Simulation summary

According to r2SCAN+rVV10, LaScMoO6 (space group P21212) has a formation energy per atom of -3.18 eV/atom.
According to r2SCAN, UPt2B (space group P6222) has a formation energy per atom of -0.75 eV/atom.
At the r2SCAN+U level, cubic double perovskite Sr2MnWO6 (space group Fm-3m) shows a formation energy per atom of -2.76 eV/atom.
At the PBE level, SrRu3Rh3As4 (space group P-6m2) shows a formation energy per atom of -0.50 eV/atom.
According to r2SCAN, Li2AgO2 (space group Immm) has a formation energy per atom of -1.28 eV/atom.
According to r2SCAN, Os3Al2Ge3 (space group P-1) has a formation energy per atom of -0.23 eV/atom.
According to r2SCAN, CsAgBr3 (space group Pm-3m) has a formation energy per atom of -1.10 eV/atom.
According to r2SCAN, CdRhO3 (space group R-3) has a formation energy per atom of -1.00 eV/atom.
According to r2SCAN, IrVO4 (space group Pnc2) has a formation energy per atom of -1.76 eV/atom.
At the PBE level, AgAsS2 (space group P21/c) shows a formation energy per atom of -0.12 eV/atom.
According to r2SCAN, Lu2HgF6 (space group Fm-3m) has a formation energy per atom of -3.75 eV/atom.
According to r2SCAN, La2Ni3Si5 (space group Ibam) has a formation energy per atom of -0.77 eV/atom.
At the PBE level, AgCuO2 (space group C2/m) shows a formation energy per atom of -0.34 eV/atom.
According to r2SCAN+rVV10, BaCd2Sb2 (space group I4/mmm) has a formation energy per atom of -0.64 eV/atom.
According to r2SCAN+rVV10, Nb3TeSe2Cl3 (space group Cm) has a formation energy per atom of -1.22 eV/atom.
At the PBE level, Mg3Pd (space group Pnma) shows a formation energy per atom of -0.42 eV/atom.
According to r2SCAN+rVV10, Rb2Ra2V3F12 (space group P-3m1) has a formation energy per atom of -3.42 eV/atom.
At the r2SCAN+rVV10 level, NaBaAs (space group P4/nmm) shows a formation energy per atom of -1.06 eV/atom.
According to r2SCAN+rVV10, Cu2S (copper(I) sulfide) (space group P4212) has a formation energy per atom of -0.17 eV/atom. Experiment gives Cu2S (phase not stated) a formation enthalpy of -79.5 kJ/mol, or -0.275 eV/atom.
At the HSEsol level, KCdAs (space group P-6m2) shows a formation energy per atom of -0.45 eV/atom.
According to r2SCAN+U, MnFeO3(OH) (space group Pc) has a formation energy per atom of -1.63 eV/atom.
According to PBE, Sb (antimony) (space group I-43d) has a formation energy per atom of 0.19 eV/atom. Experimentally, Sb (amorphous, IV, explosive) has a formation enthalpy of 2.54 kcal/mol (298 K, relative to crystalline Sb III).
According to r2SCAN, Rh10Pt2As3 (space group Cmmm) has a formation energy per atom of -0.25 eV/atom.
At the r2SCAN+U+rVV10 level, CsTi2ICl4 (space group C2/m) shows a formation energy per atom of -1.80 eV/atom.